Simulation summary

With r2SCAN meta-GGA, we obtain for Pd<sub>2</sub>Pt<sub>5</sub>Sn (Pbam) a volume-normalised absorption cross-section of a small spherical particle in water over 400–700 nm of 15 μm²/μm³ and a volume-normalised absorption cross-section of a small spherical particle in water over 700–1350 nm of 3.2 μm²/μm³.

Calculations on BaAg<sub>2</sub>Zn<sub>2</sub> (P-1) with r2SCAN meta-GGA yield an occupation n_5p per Ba atom of 6.0, an E<sub>F</sub>-referenced center of mass of the occupied Ba 5p partial DOS of -14.12 eV, an occupation n_4d per Ag atom of 9.9, an E<sub>F</sub>-referenced center of mass of the occupied Ag 4d partial DOS of -5.00 eV, an occupation n_3d per Zn atom of 10 and an E<sub>F</sub>-referenced center of mass of the occupied Zn 3d partial DOS of -7.56 eV.